a-SiO$_{2}$ (4.1 Si-CH$_{3}$/nm²), surface C atom (bonded to 3 H, and to C of the adsorbate; 1.1 Å above the adsorbate-free surface's top heavy atom) beside reacted HCOOH (turned into C2H5O2 (with CH3 from the slab, on Si)), 0.69 nm⁻² coverage by r2SCAN on r2SCAN+rVV10 geometries (remark: one small patch, and a learned potential made the glass; other products may be lower) → ground-state q$_{Bader}$(C) -0.03 e, Bader charge of C with the core hole (hole charge included) -1.10 e